Simulation summary

## Ba2AuScO6 in Fm-3m, cubic
r²SCAN results
average electron effective mass: 0.62 m₀

## Sc4RhIr2Ga in R-3m, rhombohedral
r²SCAN results
worst-axis ρ_0λ: 17.5 ×10⁻¹⁶ Ω m²

## Ba2H2Po in I4/mmm, tetragonal
HSE results
computed E_gap: 2.09 eV

## KSbH2Br8 in P-1, triclinic
r²SCAN+rVV10 results
formation energy per atom: -0.65 eV/atom

## La2RuAu3Al4 in P-4m2, tetragonal
r²SCAN results
interband part of Im ε(ω) at a photon energy of 0.5 eV: 65
interband part of Im ε(ω) at a photon energy of 0.75 eV: 55
interband part of Im ε(ω) at a photon energy of 1 eV: 39
interband part of Im ε(ω) at a photon energy of 1.25 eV: 26
interband part of Im ε(ω) at a photon energy of 1.5 eV: 20
interband part of Im ε(ω) at a photon energy of 2 eV: 19

## Na8P2S in C2/m
r²SCAN shifted to the HSE06 gap results
computed absorption edge offset above E_g: 0.31 eV
direct optical absorption onset E_onset at 10 μm⁻¹: 2.48 eV
α at 589 nm (direct transitions only): 6.9 per μm
ideal solar cell efficiency for a 0.5 μm thick absorber with direct absorption only: 26.3 %

## TlGaSiO4 in P31c, trigonal
r²SCAN results
average net Bader charge per Tl atom: 0.81 e
average net Bader charge per Ga atom: 2.02 e
average net Bader charge per Si atom: 3.33 e
average net Bader charge per O atom: -1.54 e

## Sr6As2PCl3 in C2/m, monoclinic
r²SCAN+rVV10 results
principal component of the electric field gradient at the arsenic site: 4.98 ×10²¹ V/m²
quadrupole asymmetry parameter for arsenic: 0.01
As quadrupolar coupling magnitude: 37.4 MHz
max. NQR freq. (As): 18.7 MHz
principal component of the electric field gradient at the phosphorus site: 1.98 ×10²¹ V/m²
quadrupole asymmetry parameter for phosphorus: 0.01